| Formula | System | Method | Remark | Depth of the bulk valence band maximum below the average of the two surface vacuum levels [eV] |
|---|---|---|---|---|
| unsupported 2-cation-layer ZrO₂ (001) slab cleaved from the monoclinic P21/c phase | O → 2 F substitution, 2 per 27 Å² on each side | r2SCAN+rVV10 | the same calculation in HSE06 missed its lab check; the k-mesh can miss a band edge | 9.71 |